Simulation summary

ScZrInGa [#99] / SevenNet-l3i5 (machine-learned potential) (remark: doubtful: it relaxed to a cell whose proportions differ from the given one's by over 8%) / bulk modulus: 84 GPa
V2Co [I4/mcm] / HSE03 / bulk modulus: 234 GPa
CaMgZn2Al [#119] / GGA-PBEsol / bulk modulus: 54 GPa
MgP2O6 [#162] / SevenNet-0 (machine-learned potential) / bulk modulus: 69 GPa
CaFeCoP2 [I-4m2] / r²SCAN (remark: doubtful: it relaxed to a cell whose proportions differ from the given one's by over 8%) / bulk modulus: 91 GPa
Fe [Fm-3m], at 5 GPa / r²SCAN (remark: doubtful) / bulk modulus: 338 GPa; vs measured: Fe (Im-3m) at ambient pressure: bulk modulus = 168.3 GPa (isothermal)
Nb2IrZn [P4/mmm] / SevenNet-0 (machine-learned potential) (remark: doubtful: it relaxed to a cell whose proportions differ from the given one's by over 8%) / bulk modulus: 157 GPa
Sr2PtPd3 [R-3m] / HSE / bulk modulus: 93 GPa
cubic Sr2Si [Fm-3m] / PET-OMAD-S (machine-learned potential) / bulk modulus: 27 GPa
Rb3AuI2 [#139] / DFT-LDA / bulk modulus: 15 GPa
Mo2BP [#194] / HSE / bulk modulus: 264 GPa
GaAlP2 [#160] / GGA-PBEsol / bulk modulus: 78 GPa